{"compound": "amorphous InGaZnO_x (In/Ga/Zn molar ratio 1/1/4)", "system": "Zn atom (bonded to 5 O; to 4 O without the defect; 2.63 Å from the defect) at interstitial H (charge +1; as a hydroxyl; nearest metals Ga at 2.5 Å, Zn at 2.5 Å, Zn at 2.5 Å, Zn at 2.6 Å and Zn at 2.9 Å)", "method": "HSE06 on r2SCAN geometries", "remark": "such values missed their lab check; a learned potential made the glass", "⁶⁷Zn quadrupolar coupling constant C_Q [MHz]": 19.1}
{"compound": "layer of Br adatoms on the Mo/N-terminated β-Mo2N(001) surface", "system": "surface cell area 1.08 nm²", "method": "optB88-vdW//rev-vdW-DF2", "remark": "not checked against measurements; lies above a mixture of thinner and denser layers in rev-vdW-DF2", "average formation energy per adsorbate with respect to Br2 gas, 10.2 adsorbates/nm² [eV]": -1.76}